{"compound": "Li4CuSi", "space_group": "P4/mmm", "method": "HISS", "mean atomic volume [Å³/atom]": 19.5}
{"compound": "LaPdSn2Si", "space_group": "I4mm", "method": "HSE", "computed energy gap [eV]": 0.00}
{"compound": "Zn4S2SeTe", "space_group": "Cm", "method": "r²SCAN", "formation energy [eV per atom]": -0.80}
{"compound": "MgHgZnSe3", "space_group": "P3m1", "system": "-1% biaxial strain in the (11-20) plane", "method": "r²SCAN", "lowest zone-center optical phonon frequency (negative if imaginary) [cm⁻¹]": 26.76}
{"compound": "HfZrGe₂O₈", "space_group": "#119", "system": "(100) in-plane biaxial strain of +1.6%", "method": "GGA-PBEsol", "remark": "without LO-TO splitting", "highest phonon wavenumber at q = 0 (without LO–TO splitting) [cm⁻¹]": 864}
{"compound": "Pd-In-Ga-Al compound Pd₄InGaAl₄", "space_group": "#12", "system": "under uniaxial strain of -3% in the [001] direction", "method": "HISS", "mean atomic volume [Å³/atom]": 16.4}
{"compound": "HgPbCl6", "space_group": "R-3", "method": "GGA-PBEsol", "computed energy gap [eV]": 0.65}
{"compound": "Li₂BaCaSb₂ (lithium barium calcium antimonide)", "space_group": "#164", "method": "optB88-vdW", "computed energy gap [eV]": 0.42}
{"compound": "Ta-Ni compound TaNi₅", "space_group": "#216", "method": "PET-MAD-S 1.6 (machine-learned potential)", "lowest zone-center optical phonon frequency (negative if imaginary) [cm⁻¹]": 101.1}
{"compound": "SrCo₂As₂ (strontium cobalt arsenide)", "space_group": "#139", "method": "WC", "net magnetization [μB per atom]": 0.22}
{"compound": "Hf₂SnS₆ (hafnium tin sulfide)", "space_group": "#164", "system": "P = 1.5 GPa", "method": "LDA", "computed direct gap Eg,dir [eV]": 1.386}
{"compound": "antifluorite Rb₂O", "method": "r²SCAN", "lowest zone-center optical phonon frequency (negative if imaginary) [cm⁻¹]": 108.0, "isotropic average of the lattice thermal conductivity tensor at 300 K [W m⁻¹ K⁻¹]": 2.778, "Tr(κL)/3 at 300 K with zero isotopic mass variance [W m⁻¹ K⁻¹]": 2.784}